Simulation summary

r2SCAN gives Se substituting for Cd in rock-salt CdS (Fm-3m) (1 in 27) a lattice constant a of 5.473 Å, a mean distance from the doped site to its 6 nearest neighbours of 2.788 Å and a change in volume per atom of 1.019 %.

r2SCAN predicts that Ag at the Au position (site 3 of 3) in Ca2Au4Zn3Ga (#21) (1-in-12 replacement) has a lattice constant a of 5.993 Å, a lattice constant b of 5.981 Å, a lattice constant c of 11.17 Å, a mean distance from the doped site to its 5 nearest neighbours of 2.617 Å and a change in volume per atom of -0.090 %.

r2SCAN predicts that Be at the Pd position (next to 2 Pd and 8 Ti) in Ti3Pd5 (#123) (5% Be doping) has a lattice constant a of 3.264 Å, a lattice constant c of 11.43 Å, a mean distance from the doped site to its 10 nearest neighbours of 2.743 Å and a change in volume per atom of -0.815 %.

r2SCAN gives Hf at the Ta position in TiTaCo2Al4 (#99) (1-in-4 replacement) a lattice constant a of 3.851 Å, a lattice constant c of 7.838 Å, a mean distance from the doped site to its 12 nearest neighbours of 2.786 Å and a change in volume per atom of 0.990 %.